First-principles data

Q: What does HSE06 (partly with r²SCAN force constants) + T-matrix give for Sn-site Be (BeSn) in rutile stannic oxide (P4₂/mnm) (net charge -2, off-centre Be in the optimised geometry) (remark: not checked against measurements; the defect's scattering is probably a little low; a charged defect's resonance can depend on the cell's size)?
A: The lowest-lying phonon scattering resonance frequency, phase-shift derived, sharp or broad is 4.7 THz.

Q: What does PBEsol on r²SCAN geometries give for Si-site Sb (SbSi) in orthorhombic TiSi₂ (titanium disilicide) (Fddd) (remark: not checked against measurements)?
A: The solution energy of Sb relative to bulk Sb and bulk Si is 1.12 eV.

Task: estimate the r²SCAN ΔSCF on r²SCAN+rVV10 geometries result for a C atom (in C9H24N3Zr; bonded to 2 H, N and C; C-N 1.47 Å, C-C 1.52 Å) of the adsorbed product of the step Zr(NEtMe)4 → Zr(NEtMe)3* + NEtMe* on bare TiN(100) surface (0.86 nm⁻² coverage) (remark: not checked against measurements; the product may have lower forms; the hole is probably overscreened in this small cell).
Answer: core-level C 1s binding-energy shift (relative to C bonded to 2 H, N and C in gaseous Zr(NEtMe)4, after adding the adsorbate-free surface's work function) -1.19 eV and final-state (screening) part of the C 1s shift (relative to C bonded to 2 H, N and C in gaseous Zr(NEtMe)4, after adding the adsorbate-free surface's work function) -2.10 eV

Task: estimate the PBE0-D3(BJ)/SMD//B3LYP-D4 result for the cleavage of the Si–Si bond in the Si cluster model SiH(SiH₃)₂-SiH₃ by aqueous OH⁻ (1 extra explicit H2O, etchant concentration 1 mol/L, stepwise via adduct) (remark: this method missed its lab check; the change with temperature is unreliable; with so few waters the barrier may be far off).
Answer: log10(k_Eyring/s⁻¹) per bond at 80 °C with 1 mol/L etchant 5.9

Task: estimate the TASK on r²SCAN geometries result for InAlP₂ (P-4m2) with C replacing 3.12% of the P atoms, i.e. 6.8×10²⁰ C atoms per cm³ (ordered alloy phase, periodic dopants in the neutral charge state, undoped r2SCAN lattice vectors, spin-orbit effects omitted) (remark: the same calculation in HSE06 missed its lab check).
Answer: optical effective mass m*_opt (undoped host, rigid bands, same hole concentration) 0.646 m₀ and unscreened plasma energy Ep for an equal density of holes in the frozen band structure of the undoped crystal 1.21 eV

Task: estimate the RPBE result for Al3Sc (Pm-3m) (L12 structure, in uniaxial strain normal to (111), lateral lattice held).
Answer: true tensile stress σ at ε = 18% 13.4 GPa, true tensile stress σ at ε = 21% 13.5 GPa, true tensile stress σ at ε = 24% 13.4 GPa, true tensile stress σ at ε = 27% 13.3 GPa and true tensile stress σ at ε = 30% 13.2 GPa

Task: estimate the rev-vdW-DF2 result for the band of the Al-O stretch of OH bonded to Al and Hf (mixed with the Hf-O stretch of OH bonded to Al and Hf; Hf-O stretch of OH bonded to Hf and Si; one mode per cell) at the reacting site after the step Hf-O-H* + AlMe3 → Hf-O-AlMe2* + CH4 (earlier: HfCl4 binds at O-H and loses Cl as HCl, then H2O replaces the grafted group's Cl with OH, releasing HCl (three times)) on α-cristobalite SiO2(101) with 4.9 single silanols per nm² (1.6 nm² cell) (remark: the product may have lower forms).
Answer: mean length of the bonds involved in the stretch 1.933 Å

Task: estimate the r²SCAN+rVV10 result for Mg,Mo-codoped polar orthorhombic HfO₂ (Pca2₁) with 3.12% Mg and 3.12% Mo on the cation sites (stress-free, single Hf₃₀MgMoO₆₄ special quasirandom structure, collective polarization reversal through the nonpolar tetragonal intermediate).
Answer: mean anion displacement relative to the cations 0.563 Å and anion effective charge Z_eff averaged over its displacement -1.96 e

Task: estimate the HSE06 on r²SCAN geometries result for an In atom (bonded to 5 O; 3.73 Å from the defect) at an O vacancy (charge +2; the missing O was bonded to 1 In and 2 Ga; nearest metals In at 2.4 Å, Ga at 2.9 Å, In at 3.3 Å, Ga at 3.4 Å and Ga at 3.5 Å) in amorphous In-Ga-O with In:Ga = 1:1 (remark: such values missed their lab check, which had only other elements; a learned potential made the glass; includes a lasting rearrangement of the glass; the sign means little, as η is near 1).
Answer: ¹¹⁵In C_Q -112 MHz

Q: What does RPBE give for diffusion of the substitutional W–Ni-vacancy pair along the Σ3 (112)[11̄0] STGB of CsCl-type NiAl (remark: not checked against measurements; a path might leave an antisite behind; may depend on the cell's width; a lower path may exist)?
A: The Em along [111̄] is 2.65 eV, the excess migration barrier over bulk for the easiest direction is 0.12 eV and the migration barrier in the easiest direction minus the bulk's, plus the segregation energy is -0.33 eV.

Task: estimate the HSE06+D3(BJ)//r²SCAN+rVV10 result for a single Sb adatom on monolayer 1T-SnS2 (remark: not checked against measurements; the program warned about an electronic state).
Answer: energy change on adsorbing an isolated atom on the surface (negative if bound) -0.844 eV

Q: What does RPBE//rev-vdW-DF2 give for SiH₂I₂ adsorbed on the Si-terminated Mo₃Si(110) surface pre-covered by 8.9 Cl nm⁻² (surface cell area 1.35 nm²) (remark: the same calculation in rev-vdW-DF2 missed its lab check on clean surfaces; it may split as it lands)?
A: The adsorption energy ΔE_ads (exothermic negative) is 0.20 eV.